HSE06 hybrid DFT predicts that BaHoCuS3 (Cmcm, orthorhombic) (remark: 4f moments left out) has a magnetic moment of 0.00 μB/atom.

r2SCAN meta-GGA gives Hf5BN3 (P3m1, trigonal) a shear modulus μ of 145 GPa and an elastic modulus of 355 GPa.

r2SCAN+U gives Y2AlCrO6 (P2_1/c, monoclinic) (remark: the magnetic order is undecided) a maximum on-site magnetic moment of 2.40 μB, a magnetic polarization J of 0.00 T and a ferromagnetic stabilization energy relative to the lowest competing magnetic order of 0.0 meV per magnetic atom.

r2SCAN meta-GGA gives NiCuSi (P6_3/mmc, hexagonal) a magnetic moment of 0.00 μB/atom.